crystal	space group	case	functional	remark	result
YPS	No. 11	+1% (001) biaxial strain	GGA-PBEsol	-	mean electron effective mass 0.47 electron masses
C₁₀H₁₈Br₂N₄S₂Sn	No. 2	uniaxial [010] strain of -1.2%	rVV10	-	uniaxial stress, positive in tension -0.417 GPa
PtPd₂Ni₆	No. 12	-	r²SCAN	-	volume 12.2 Å³ per atom
Ag₄AlSnSb₂	No. 115	with the lattice vectors of Ag₄InSnSb₂	HSE	-	density of states within about 0.2 eV of the Fermi level 0.241 states/eV per atom
lanthanum copper oxysulfide	No. 129	with the lattice vectors of LaCuOSe	GGA-PBEsol	-	static dielectric constant 31.4
Y₃FeGa₅	No. 189	-	SOGGA	-	net magnetic moment 0.15 μB per atom
TiF₃Cl	No. 221	-	r²SCAN	doubtful: the run may have ended in a false, metastable or unconverged electronic or spin state	density of states within about 0.2 eV of the Fermi level 1.379 states/eV per atom; spin polarisation near the Fermi level 8.09 %
CaCu₂GeSe₄	No. 82	-	HSE	-	onset of strong absorption (10 per μm) 2.179 eV; reflectance at 589 nm 26.49 %; refractive index at 589 nm 3.079; extinction coefficient at 589 nm 0.339; refractive index at 193 nm 2.168; extinction coefficient at 193 nm 1.544
CsAlS₂	No. 15	-2.25% [010] uniaxial strain, lateral dimensions fixed	HLE17	-	mean electron effective mass 0.40 electron masses
C₆H₄F₈N₂O₆	No. 2	at 1 GPa	HISS	doubtful	mean electron effective mass 6.55 electron masses
silicon(IV) selenide	No. 15	-	HSE	-	mean electron effective mass 0.45 electron masses
FeRh₄AgGa₂	No. 123	-	MACE-MPA-0 (machine-learned potential)	-	volume 14.5 Å³ per atom
ZrTa₂SnSe₈	No. 10	uniaxial [010] strain of +2%	rev-vdW-DF2	-	volume 24.7 Å³ per atom
ZrSn₂S₄Se₂	No. 12	-	B1WC	-	calculated smallest direct gap 1.376 eV
SnPb₃	No. 59	with the lattice vectors of GePb₃	OFR2	-	density of states within about 0.2 eV of the Fermi level 0.194 states/eV per atom
TiMn₂Se₆	No. 164	at 1 GPa	HSE	-	net magnetic moment 0.67 μB per atom
CrNi6Sn	P4/mmm	+1% uniaxial strain along [001]	r²SCAN	-	volume 11.8 Å³ per atom
LiTiCoSn	No. 216	-	DFT-LDA	without LO-TO splitting	highest zone-center phonon frequency 470 cm⁻¹
8H-carborundum	No. 186	+3.6% [11-20]/[1-100] shear strain	Tersoff (force field)	-	energy relative to the unstrained cell 7.544 meV/atom; shear stress 6.471 GPa
NaScSe₂	No. 156	with the lattice vectors of CuScSe₂	GGA-PBEsol	-	hole mass (harmonic mean over directions) 0.775 m_e; elastic constant C11 119.1 GPa; elastic constant C12 83.96 GPa; elastic constant C13 101.8 GPa; elastic constant C33 129.8 GPa
VCo₆Ge	No. 123	-	PBEsol+DMFT	-	largest lasting moment of a d shell in the paramagnet 0.901 μB; largest instantaneous moment of a d shell 1.847 μB; mass enhancement of the quasiparticles 1.821
Sr₂PdAl	No. 160	-	PET-OMat-S (machine-learned potential)	-	lowest optical phonon at the zone centre (negative if imaginary) 73.45 cm⁻¹
InAl3AsSb3	Amm2	-	DFT-LDA	-	calculated smallest direct gap 0.379 eV
Ag₁₂Al₅In	No. 189	-	MACE-MPA-0 (machine-learned potential)	without LO-TO splitting	highest zone-center phonon frequency 242 cm⁻¹